{"compound": "amorphous In-Zn-O with In:Zn = 1:1", "system": "In atom (bonded to 5 O; 3.71 Å from the defect) at an O vacancy (charge +2; the missing O was bonded to 1 In and 3 Zn; nearest metals In at 1.9 Å, Zn at 2.2 Å, Zn at 2.6 Å, Zn at 3.0 Å and Zn at 3.3 Å)", "method": "r2SCAN", "remark": "not checked against measurements; a learned potential made the glass; includes a lasting rearrangement of the glass; without the cell's charged background, about 0.2 eV higher per unit of positive charge; with the core hole its sign may differ", "initial-state indium 1s core-electron binding energy minus its mean value in the film without defects [eV]": 0.42, "initial-state indium 1s core-electron binding energy minus that of the same atom without the defect [eV]": 0.04}
{"compound": "amorphous In-Ga-O with In:Ga = 2:1", "system": "In atom (bonded to 5 O; 3.90 Å from the defect) at an O vacancy holding one H (charge -1; as H on metal; the missing O was bonded to 2 In and 2 Ga; nearest metals In at 1.9 Å, Ga at 2.1 Å, In at 2.2 Å, Ga at 2.3 Å and Ga at 3.4 Å)", "method": "r2SCAN", "remark": "not checked against measurements; a learned potential made the glass; it may ionize in a larger cell; metals trap two of the electrons, and in HSE06 such forms are almost never as stable as charge +1; includes a lasting rearrangement of the glass; without the cell's charged background, about 0.2 eV higher per unit of positive charge; with the core hole its sign may differ", "initial-state indium 1s core-electron binding energy minus its mean value in the film without defects [eV]": -0.37, "initial-state indium 1s core-electron binding energy minus that of the same atom without the defect [eV]": 0.07}
{"compound": "amorphous In-Ga oxide (In:Ga = 1:1)", "system": "In atom (bonded to 6 O; 2.73 Å from the defect) at an O vacancy holding one H (charge -1; as H on metal; the missing O was bonded to 3 In and 1 Ga; nearest metals Ga at 1.7 Å, In at 2.0 Å, In at 2.4 Å, In at 2.7 Å and In at 2.9 Å)", "method": "r2SCAN", "remark": "not checked against measurements; a learned potential made the glass; the structure isn't a minimum in HSE06; it may ionize in a larger cell; metals trap two of the electrons, and in HSE06 such forms are almost never as stable as charge +1; without the cell's charged background, about 0.2 eV higher per unit of positive charge; with the core hole its sign may differ", "initial-state indium 1s core-electron binding energy minus its mean value in the film without defects [eV]": -0.18, "initial-state indium 1s core-electron binding energy minus that of the same atom without the defect [eV]": 0.03}
{"compound": "amorphous multicomponent oxide with In, Ga and Zn cations in a mole ratio of 2:3:1", "system": "In atom (with a share of the trapped electrons; neighbours O at 2.17, 2.27, 2.27 and 2.40 Å; H at 1.91 Å; nearest metal Ga at 2.82 Å; 1.77 Å from the defect) at an O vacancy holding one H (charge -1; as H on metal; the missing O was bonded to 1 In, 1 Ga and 1 Zn; nearest metals In at 1.8 Å, Zn at 2.1 Å, Ga at 2.3 Å, In at 3.2 Å and In at 3.3 Å)", "method": "r2SCAN", "remark": "not checked against measurements; a learned potential made the glass; it may ionize in a larger cell; metals trap two of the electrons, and in HSE06 such forms are almost never as stable as charge +1; includes a lasting rearrangement of the glass; without the cell's charged background, about 0.2 eV higher per unit of positive charge; with the core hole its sign may differ", "initial-state indium 1s core-electron binding energy minus its mean value in the film without defects [eV]": 0.50, "initial-state indium 1s core-electron binding energy minus that of the same atom without the defect [eV]": 0.11}
{"compound": "amorphous In-Zn-O with In:Zn = 1:2", "system": "In atom (with a share of the trapped electrons; neighbours O at 2.19, 2.20, 2.21, 2.26 and 2.28 Å; nearest metal Zn at 2.82 Å; 6.67 Å from the defect) at interstitial H (charge -1; as a hydroxyl; nearest metals Zn at 2.7 Å, In at 2.7 Å, Zn at 2.8 Å, Zn at 3.1 Å and Zn at 3.1 Å)", "method": "r2SCAN", "remark": "not checked against measurements; a learned potential made the glass; it may ionize in a larger cell; metals trap two of the electrons, and in HSE06 such forms are almost never as stable as charge +1; includes a lasting rearrangement of the glass; without the cell's charged background, about 0.2 eV higher per unit of positive charge; with the core hole its sign may differ", "initial-state indium 1s core-electron binding energy minus its mean value in the film without defects [eV]": 0.10, "initial-state indium 1s core-electron binding energy minus that of the same atom without the defect [eV]": 0.06}
{"compound": "amorphous multicomponent oxide with In, Ga and Zn cations in a mole ratio of 2:1:2", "system": "In atom (bonded to 6 O; to 5 O without the defect; 2.70 Å from the defect) at interstitial H (charge -1; as a hydroxyl; nearest metals Zn at 2.6 Å, Zn at 2.7 Å, In at 2.7 Å, Ga at 3.0 Å and Zn at 3.2 Å)", "method": "r2SCAN", "remark": "not checked against measurements; a learned potential made the glass; it may ionize in a larger cell; metals trap two of the electrons, and in HSE06 such forms are almost never as stable as charge +1; includes a lasting rearrangement of the glass; without the cell's charged background, about 0.2 eV higher per unit of positive charge; with the core hole its sign may differ", "initial-state indium 1s core-electron binding energy minus its mean value in the film without defects [eV]": -0.14, "initial-state indium 1s core-electron binding energy minus that of the same atom without the defect [eV]": -0.30}
{"compound": "am-In₂O₃", "system": "In atom (with a share of the trapped electrons; neighbours O at 2.16, 2.22, 2.27 and 2.33 Å; nearest metal In at 2.83 Å; 3.34 Å from the defect) at interstitial H (charge -1; as a hydroxyl; nearest metals In at 2.5 Å, In at 2.6 Å, In at 2.8 Å, In at 2.8 Å and In at 3.0 Å)", "method": "r2SCAN", "remark": "not checked against measurements; a learned potential made the glass; it may ionize in a larger cell; metals trap two of the electrons, and in HSE06 such forms are almost never as stable as charge +1; includes a lasting rearrangement of the glass; without the cell's charged background, about 0.2 eV higher per unit of positive charge; with the core hole its sign may differ", "initial-state indium 1s core-electron binding energy minus its mean value in the film without defects [eV]": 0.35, "initial-state indium 1s core-electron binding energy minus that of the same atom without the defect [eV]": 0.05}
{"compound": "amorphous In-Ga-Zn oxide (In:Ga:Zn = 10:1:1)", "system": "In atom (bonded to 4 O; to 5 O without the defect; 2.34 Å from the defect) at an O vacancy (charge +2; the missing O was bonded to 4 In; nearest metals In at 2.0 Å, In at 2.2 Å, In at 2.3 Å, In at 2.3 Å and Ga at 3.4 Å)", "method": "r2SCAN", "remark": "not checked against measurements; a learned potential made the glass; without the cell's charged background, about 0.2 eV higher per unit of positive charge; with the core hole its sign may differ", "initial-state indium 1s core-electron binding energy minus its mean value in the film without defects [eV]": 0.22, "initial-state indium 1s core-electron binding energy minus that of the same atom without the defect [eV]": 0.11}
{"compound": "amorphous In-Ga-O with In:Ga = 3:1", "system": "In atom (bonded to 6 O; to 7 O without the defect; 2.56 Å from the defect) at an O vacancy (charge +2; the missing O was bonded to 3 In and 1 Ga; nearest metals In at 2.1 Å, In at 2.2 Å, In at 2.6 Å, Ga at 2.6 Å and In at 3.6 Å)", "method": "r2SCAN", "remark": "not checked against measurements; a learned potential made the glass; without the cell's charged background, about 0.2 eV higher per unit of positive charge; with the core hole its sign may differ", "initial-state indium 1s core-electron binding energy minus its mean value in the film without defects [eV]": -0.14, "initial-state indium 1s core-electron binding energy minus that of the same atom without the defect [eV]": -0.28}
{"compound": "amorphous In-Zn oxide (In:Zn = 2:1)", "system": "In atom (bonded to 5 O; 3.56 Å from the defect) at an O vacancy (charge +2; the missing O was bonded to 3 In; nearest metals In at 2.0 Å, In at 2.3 Å, Zn at 3.3 Å, In at 3.3 Å and In at 3.6 Å)", "method": "r2SCAN", "remark": "not checked against measurements; a learned potential made the glass; the structure isn't a minimum in HSE06; includes a lasting rearrangement of the glass; without the cell's charged background, about 0.2 eV higher per unit of positive charge; with the core hole its sign may differ", "initial-state indium 1s core-electron binding energy minus its mean value in the film without defects [eV]": 0.34, "initial-state indium 1s core-electron binding energy minus that of the same atom without the defect [eV]": 0.14}
{"compound": "amorphous multicomponent oxide with In, Ga and Zn cations in a mole ratio of 3:2:1", "system": "In atom (bonded to 5 O; 3.48 Å from the defect) at an O vacancy holding one H (charge -1; as H on metal; the missing O was bonded to 3 In; nearest metals In at 1.9 Å, In at 2.0 Å, In at 2.4 Å, In at 3.0 Å and Ga at 3.5 Å)", "method": "r2SCAN", "remark": "not checked against measurements; a learned potential made the glass; metals trap two of the electrons, and in HSE06 such forms are almost never as stable as charge +1; without the cell's charged background, about 0.2 eV higher per unit of positive charge; with the core hole its sign may differ", "initial-state indium 1s core-electron binding energy minus its mean value in the film without defects [eV]": -0.06, "initial-state indium 1s core-electron binding energy minus that of the same atom without the defect [eV]": -0.01}
{"compound": "amorphous In-Ga-Zn oxide (In:Ga:Zn = 5:1:3)", "system": "In atom (bonded to 5 O; 3.83 Å from the defect) at interstitial H (charge -1; as a hydroxyl; nearest metals Zn at 2.6 Å, In at 2.6 Å, Ga at 2.6 Å, Zn at 2.6 Å and Ga at 2.7 Å)", "method": "r2SCAN", "remark": "not checked against measurements; a learned potential made the glass; it may ionize in a larger cell; metals trap two of the electrons, and in HSE06 such forms are almost never as stable as charge +1; includes a lasting rearrangement of the glass; without the cell's charged background, about 0.2 eV higher per unit of positive charge; with the core hole its sign may differ", "initial-state indium 1s core-electron binding energy minus its mean value in the film without defects [eV]": -0.06, "initial-state indium 1s core-electron binding energy minus that of the same atom without the defect [eV]": -0.01}